HSE12s gives the point defect Co(Ni) in intermetallic SrNi2Zn3 in P6/mmm, hexagonal (1 in 12) an average DOS within approximately ±0.4 eV of the Fermi level of 0.398 states/eV per atom.
hybrid DFT (HSE06) gives the point defect Ge(Al) in intermetallic V3W2Al in P4/mmm, tetragonal (1 in 4) (remark: doubtful: the average over energy may be far from the value at the Fermi level itself, and can even change the other way) an average DOS within approximately ±0.4 eV of the Fermi level of 0.521 states/eV per atom.
optB86b-vdW predicts that the neutral point defect Ga(Sc) in scandium gallium oxide (Sc6Ga2O) in Fm-3m, cubic (36-atom cell) has an average DOS within approximately ±0.4 eV of the Fermi level of 0.958 states/eV per atom.
DFT (r2SCAN) gives intermetallic Pd3CuAu4 in Cmmm, orthorhombic an average DOS within approximately ±0.4 eV of the Fermi level of 0.488 states/eV per atom and a ΔH_mix relative to Pd3Cu5 (Cmmm) and Pd3Au5 (Cmmm) of -8.359 meV/atom.
r2SCAN+rVV10+SOC gives intermetallic Rh4Cu5 in I4/mmm, tetragonal an average DOS within approximately ±0.4 eV of the Fermi level of 1.037 states/eV per atom.
LDA+SOC gives 6R-TaS2 in R3m, rhombohedral an average DOS within approximately ±0.4 eV of the Fermi level of 0.518 states/eV per atom.
HSE12 predicts that Co5Ge in Cmmm has an average DOS within approximately ±0.4 eV of the Fermi level of 0.299 states/eV per atom, a spin polarisation near the Fermi level of -26.56 % and a maximum site-projected spin moment of 1.857 Bohr magnetons.
mBEEF gives intermetallic CrGaAl2 in I4/mmm, tetragonal an average DOS within approximately ±0.4 eV of the Fermi level of 0.281 states/eV per atom and a maximum site-projected spin moment of 2.865 Bohr magnetons.
DFT (PBEsol) predicts that the point defect C(O) (site 3 of 3) in ruthenium oxide (Ru2O5) in C2/c, monoclinic (1 in 20) has an average DOS within approximately ±0.4 eV of the Fermi level of 0.593 states/eV per atom.
mBEEF gives Pb substituting for Al (3-fold site) in NiAl3 in Pnma (1 in 24) an average DOS within approximately ±0.4 eV of the Fermi level of 0.281 states/eV per atom.
HSEsol predicts that intermetallic Ti3NiAgAl in I4/mmm, tetragonal has an average DOS within approximately ±0.4 eV of the Fermi level of 0.716 states/eV per atom.
hybrid DFT (HSE06) predicts that Pt substituting for Co in LaCoIr in Imma (25% Pt) has an average DOS within approximately ±0.4 eV of the Fermi level of 0.544 states/eV per atom.
hybrid DFT (HSE06) gives the point defect Bi(Ba) (10-fold site) in barium iridium oxide (BaIrO3) in C2/c, monoclinic (1 in 6) an average DOS within approximately ±0.4 eV of the Fermi level of 0.273 states/eV per atom.
DFT (r2SCAN) gives the neutral point defect Vac(Pt) (next to 1 Ca, 4 Pt, 3 Sn and 3 Y) in intermetallic CaYPt4Sn2 in P-6m2, hexagonal (32-atom cell) an average DOS within approximately ±0.4 eV of the Fermi level of 0.473 states/eV per atom.
DFT (PBEsol) gives tungsten aluminum germanide (W2Al3Ge) in Amm2, orthorhombic an average DOS within approximately ±0.4 eV of the Fermi level of 0.672 states/eV per atom and a frequency of the highest optical mode at Γ in the computed cell of 351.5 cm⁻¹.
DFT (r2SCAN) gives the neutral point defect Vac(Fe) in Sr3Ag2Fe2O5S2 in I4/mmm, tetragonal (28-atom cell) (remark: not the ground state; doubtful: the average over energy may be far from the value at the Fermi level itself, and can even change the other way) an average DOS within approximately ±0.4 eV of the Fermi level of 0.163 states/eV per atom and a spin polarisation near the Fermi level of 28.85 %.
r2SCAN+rVV10 predicts that the point defect Si(In) (8-fold site) in intermetallic Sr3Mg2In9 in C2/m, monoclinic (1 in 18) has an average DOS within approximately ±0.4 eV of the Fermi level of 0.365 states/eV per atom.
DFT (PBEsol) gives intermetallic PtZn in Pmmn, orthorhombic an average DOS within approximately ±0.4 eV of the Fermi level of 0.325 states/eV per atom.
DFT (PBEsol) gives Ir substituting for Pt (site 3 of 3) in Mn2Co3Pt4Ni3 in P2/m (1 in 16) an average DOS within approximately ±0.4 eV of the Fermi level of 1.367 states/eV per atom, a spin polarisation near the Fermi level of -6.41 %, a net spin magnetic moment per cell of 54.36 Bohr magnetons and a maximum site-projected spin moment of 3.160 Bohr magnetons.
hybrid DFT (HSE06) gives the point defect Hf(Mo) in MAX-phase Mo2GaC (1 in 16) an average DOS within approximately ±0.4 eV of the Fermi level of 0.448 states/eV per atom.
DFT (r2SCAN) gives the neutral point defect Al(Co) in intermetallic CoCuAl2 in Fm-3m, cubic (32-atom cell) an average DOS within approximately ±0.4 eV of the Fermi level of 0.414 states/eV per atom.
HISS predicts that a neutral Si-on-Ga antisite in SrCaGaSi in Amm2 (28-atom cell) has an average DOS within approximately ±0.4 eV of the Fermi level of 0.240 states/eV per atom.
DFT (r2SCAN) gives the point defect Cd(Ga) in intermetallic Ba5Ga2Al3Sn in P-6m2, hexagonal (25% Cd) an average DOS within approximately ±0.4 eV of the Fermi level of 0.368 states/eV per atom.
DFT (PBEsol) gives L10 TiAl an average DOS within approximately ±0.4 eV of the Fermi level of 0.891 states/eV per atom.
DFT (PBEsol) predicts that intermetallic ScHfCo2 in P4/mmm, tetragonal has an average DOS within approximately ±0.4 eV of the Fermi level of 0.685 states/eV per atom, a spin polarisation near the Fermi level of 7.78 % and a maximum site-projected spin moment of 0.646 Bohr magnetons.
HSE12s gives the point defect W(Ti) in intermetallic ScTiIr in P31m, trigonal (1 in 9) an average DOS within approximately ±0.4 eV of the Fermi level of 0.721 states/eV per atom.
r2SCAN+rVV10 gives the point defect Pb(Zr) (site 2 of 2) in Zr3SiO in Cmcm, orthorhombic (16.7% Pb) an average DOS within approximately ±0.4 eV of the Fermi level of 0.499 states/eV per atom.
DFT (PBEsol) predicts that the point defect Re(V) in D022 VAl3 in I4/mmm, tetragonal (1 in 9) has an average DOS within approximately ±0.4 eV of the Fermi level of 0.383 states/eV per atom.
DFT-LDA gives the neutral point defect Nb(Al) (next to 8 Al, 2 Mo, 1 Nb and 1 Ti) in intermetallic TiNbMo2Al12 in I4/mmm, tetragonal (32-atom cell) an average DOS within approximately ±0.4 eV of the Fermi level of 0.425 states/eV per atom.
DFT (r2SCAN) gives the neutral point defect Ga(Sb) (site 2 of 3) in In3Ga3PSb5 in Pmm2, orthorhombic (24-atom cell) an average DOS within approximately ±0.4 eV of the Fermi level of 0.252 states/eV per atom.
r2SCAN+SOC gives vanadium on the tungsten site in intermetallic TaW2Mo5 in I4/mmm, tetragonal (1 in 8) an average DOS within approximately ±0.4 eV of the Fermi level of 0.451 states/eV per atom.
SG4 gives the point defect Ti(Nb) in intermetallic NbAu2 in P6/mmm, hexagonal (1 in 9) an average DOS within approximately ±0.4 eV of the Fermi level of 0.349 states/eV per atom.